Computed values

We ran r²SCAN ΔSCF on a Ga atom (with a share of the trapped electrons; neighbours O at 1.91, 1.93 and 1.94 Å; nearest metal Ga at 2.65 Å; 1.49 Å from the defect) at an O vacancy (charge 0; the missing O was bonded to 2 Ga and 1 Zn; nearest metals Ga at 1.4 Å, Ga at 1.5 Å, Zn at 2.1 Å, Zn at 3.1 Å and Ga at 3.1 Å) in amorphous ternary oxide containing gallium and zinc in a mole ratio of 2 to 1 (remark: not checked against measurements; a learned potential made the glass) and found that its E_B(Ga 2p) − ⟨E_B(Ga 2p, defect-free film)⟩ is -0.06 eV.

When the (V_Mg–Ga_Mg) defect complex in MgO (Fm-3m, no. 225) (charge -1, atom: Ga with 6 O at 1.96 to 2.14 Å, part of the defect) is calculated with HSE06 ΔSCF on r²SCAN geometries (remark: such values missed their lab check, which had only other elements), the Ga 2p BE shift referenced to the gallium-on-magnesium defect with charge +1 is -0.81 eV.

When the nearest metal to an H on metal at interstitial H (charge -1) in amorphous In-Ga oxide (In:Ga = 1:5) is calculated with r²SCAN ΔSCF (remark: not checked against measurements; a learned potential made the glass; without the cell's charged background, about 0.2 eV higher per unit of positive charge; some sites include a lasting rearrangement of the glass; most sites probably have a lower form), the Ga 2p core-level shift (CLS) averaged over 29 Ga sites and referenced to the mean Ga binding energy in the defect-free film is -0.30 eV, the lowest shift in Ga 2p core-electron binding energy (ΔCEBE) among 29 gallium sites, measured from the gallium mean in the defect-free film is -0.64 eV, the ΔBE(Ga 2p) relative to the Ga mean in the defect-free film (max of 29 Ga sites) is 0.24 eV, the relative Ga 2p binding energy (Ga mean in the defect-free film set to zero), mean across the 14 sites with 3 O + 1 H coordination is -0.25 eV, the relative Ga 2p binding energy (Ga mean in the defect-free film set to zero), mean across the 11 sites with 4 O + 1 H coordination is -0.35 eV and the relative Ga 2p binding energy (Ga mean in the defect-free film set to zero), mean across the 4 sites with 5 O + 1 H coordination is -0.35 eV.

We ran HSE06 ΔSCF on r²SCAN geometries on a random atom in amorphous Ga-Zn oxide (Ga:Zn = 1:1) (defect-free) (remark: not checked against measurements; a learned potential made the glass) and found that its Ga 2p XPS binding-energy shift from the element's mean in the defect-free film (16-site average) is -0.02 eV, its Ga 2p chemical shift with respect to the average Ga 2p binding energy in the defect-free film, lowest of 16 sites is -0.40 eV, its maximum ΔE_B(Ga 2p) over 16 sites, referenced to the mean for Ga in the defect-free film is 0.39 eV, its Ga 2p ΔBE spread (1σ over 16 sites) is 0.22 eV, its mean Ga 2p core-level binding-energy shift over the 13 sites bonded to 4 O (relative to the Ga mean in the defect-free film) is 0.00 eV and its mean Ga 2p core-level binding-energy shift over the 3 sites bonded to 5 O (relative to the Ga mean in the defect-free film) is -0.12 eV.

We ran HSE06 ΔSCF on r²SCAN geometries on a Ga atom (neighbours O at 1.86, 1.88, 1.94 and 2.10 Å; H at 1.63 Å; nearest metal Zn at 3.12 Å; 1.63 Å from the defect) at an O vacancy holding one H (charge +1; as H on metal; the missing O was bonded to 1 In, 2 Ga and 1 Zn; nearest metals Ga at 1.8 Å, In at 2.0 Å, Ga at 2.6 Å, Zn at 3.1 Å and Ga at 3.2 Å) in amorphous In-Ga-Zn oxide (In:Ga:Zn = 3:2:1) (remark: not checked against measurements; a learned potential made the glass; without the cell's charged background, about 0.2 eV higher per unit of positive charge) and found that its E_B(Ga 2p) − ⟨E_B(Ga 2p, defect-free film)⟩ is 0.00 eV.

When the (Ti_Si–Ga_Si) defect complex in 4H-SiC (4H polytype, charge -1, on the Si site with 4 C at 1.89 to 1.90 Å and the Si site with 4 C at 1.88 to 1.89 Å, atom: Ga with 4 C at 2.00 to 2.01 Å, part of the defect) is calculated with r²SCAN ΔSCF (remark: such values missed their lab check, which had only other elements), the Ga 2p BE shift referenced to the gallium-on-silicon defect with charge -1 is 0.09 eV, the initial-state contribution to the Ga 2p core-level shift relative to substitutional Ga on the Si site in charge state -1 is 0.12 eV and the final-state screening term in ΔE_B(Ga 2p) relative to Ga_Si(q = -1) is -0.03 eV.

When a Ga atom (neighbours O at 1.81, 1.84, 1.86 and 1.90 Å; nearest metal Zn at 3.01 Å) in amorphous In-Ga-Zn oxide (In:Ga:Zn = 1:3:6) (defect-free, quenched sample 7) is calculated with r²SCAN ΔSCF (remark: not checked against measurements; a learned potential made the glass), the E_B(Ga 2p) − ⟨E_B(Ga 2p, defect-free film)⟩ is 0.07 eV.

When interstitial W in wurtzite GaN (P63mc) (charge 0, atom: Ga with 3 N at 1.90 to 2.43 Å and 1 W at 2.31 Å, 2.3 Å from the defect) is calculated with r²SCAN ΔSCF (remark: such values missed their lab check, which had only other elements; metastable, as the same atoms form a lower defect), the Ga 2p binding energy shift with respect to the pristine bulk is -0.50 eV, the initial-state component of the gallium 2p XPS chemical shift, referenced to the defect-free host is -0.04 eV and the final-state contribution to the Ga 2p core-level shift relative to the perfect crystal is -0.46 eV.

When the (N_As–Mg_Ga) defect complex in zinc-blende GaAs (F-43m, no. 216) (charge -1, atom: Ga with 1 N at 2.02 Å and 3 As at 2.48 to 2.53 Å, 2.0 Å from the defect) is calculated with HSE06 ΔSCF on r²SCAN geometries (remark: such values missed their lab check, which had only other elements; one k-point can split like atoms by about 0.3 eV), the Ga 2p binding energy shift with respect to the pristine bulk is 0.02 eV.

When a Ga atom (neighbours O at 1.79, 1.88 and 1.88 Å; H at 1.62 Å; nearest metal Ga at 3.09 Å; 1.62 Å from the defect) at an O vacancy holding one H (charge +1; as H on metal; the missing O was bonded to 3 Ga; nearest metals Ga at 1.9 Å, Ga at 2.0 Å, Ga at 2.4 Å, Ga at 2.8 Å and Ga at 3.6 Å) in Ga2O3 (amorphous) is calculated with HSE06 ΔSCF on r²SCAN geometries (remark: not checked against measurements; a learned potential made the glass; without the cell's charged background, about 0.2 eV higher per unit of positive charge), the E_B(Ga 2p) − ⟨E_B(Ga 2p, defect-free film)⟩ is 0.17 eV.

When a Ga atom (neighbours O at 1.87, 1.90, 1.91, 1.92 and 2.30 Å; nearest metal Zn at 2.75 Å) in amorphous ternary oxide containing gallium and zinc in a mole ratio of 1 to 5 (melt-quench model no. 7, without defects) is calculated with r²SCAN ΔSCF (remark: not checked against measurements; a learned potential made the glass), the E_B(Ga 2p) − ⟨E_B(Ga 2p, defect-free film)⟩ is 0.19 eV.

We ran LAK ΔSCF on r²SCAN geometries on a Ga atom (neighbours O at 1.87, 1.87 and 1.88 Å; H at 1.58 Å; nearest metal Ga at 3.04 Å; 1.58 Å from the defect) at an O vacancy holding one H (charge +1; as H on metal; the missing O was bonded to 2 Ga and 1 Zn; nearest metals Ga at 1.7 Å, Zn at 2.2 Å, Ga at 2.2 Å, Zn at 2.8 Å and Ga at 3.2 Å) in In-Ga-Zn oxide (amorphous, 2:3:1 metal atomic ratio) (remark: not checked against measurements; a learned potential made the glass; includes a lasting rearrangement of the glass; without the cell's charged background, about 0.2 eV higher per unit of positive charge) and found that its E_B(Ga 2p) − ⟨E_B(Ga 2p, defect-free film)⟩ is 0.21 eV.

We ran r²SCAN ΔSCF on a Ga atom (with a share of the trapped electrons; neighbours O at 1.88, 1.95 and 1.97 Å; nearest metal In at 2.64 Å; 4.63 Å from the defect) at interstitial H (charge -1; as a hydroxyl; nearest metals Zn at 2.6 Å, Zn at 2.6 Å, In at 2.6 Å, In at 2.6 Å and Ga at 2.7 Å) in In-Ga-Zn oxide (amorphous, 5:1:3 metal atomic ratio) (remark: not checked against measurements; a learned potential made the glass; metals trap two of the electrons, and in HSE06 such forms are almost never as stable as charge +1; includes a lasting rearrangement of the glass; without the cell's charged background, about 0.2 eV higher per unit of positive charge) and found that its E_B(Ga 2p) − ⟨E_B(Ga 2p, defect-free film)⟩ is 0.03 eV.

We ran HSE06 ΔSCF on r²SCAN geometries on the (F_i–Ga_Zr) defect complex in m-ZrO2 (charge -2, on the O site with 3 Zr at 2.05 to 2.16 Å, atom: Ga with 5 O at 1.91 to 2.30 Å, part of the defect) (remark: such values missed their lab check, which had only other elements) and found that its Ga 2p BE shift referenced to the gallium-on-zirconium defect with charge -1 is 0.02 eV.

We ran HSE06 ΔSCF on r²SCAN geometries on a Ga atom (with a share of the trapped electrons; neighbours O at 1.84, 1.86 and 1.94 Å; nearest metal In at 2.58 Å; 1.94 Å from the defect) at an O vacancy holding one H (charge -1; as H on metal; the missing O was bonded to 2 In and 2 Ga; nearest metals In at 1.9 Å, Ga at 1.9 Å, Ga at 2.1 Å, In at 2.6 Å and Ga at 3.5 Å) in amorphous In-Ga oxide (In:Ga = 2:1) (remark: not checked against measurements; a learned potential made the glass; metals trap two of the electrons, and in HSE06 such forms are almost never as stable as charge +1; without the cell's charged background, about 0.2 eV higher per unit of positive charge) and found that its E_B(Ga 2p) − ⟨E_B(Ga 2p, defect-free film)⟩ is -0.31 eV.

When a Ga atom (neighbours O at 1.81, 1.88 and 1.94 Å; H at 1.53 Å; nearest metal Ga at 3.04 Å; 1.53 Å from the defect) at an O vacancy holding two H (charge 0; as two H on metals; the missing O was bonded to 2 Ga; nearest metals Ga at 1.7 Å, Ga at 1.9 Å, Ga at 2.6 Å, In at 3.4 Å and In at 3.5 Å) in amorphous ternary oxide containing indium and gallium in a mole ratio of 1 to 2 is calculated with LAK ΔSCF on r²SCAN geometries (remark: not checked against measurements; a learned potential made the glass; includes a lasting rearrangement of the glass), the E_B(Ga 2p) − ⟨E_B(Ga 2p, defect-free film)⟩ is 0.04 eV.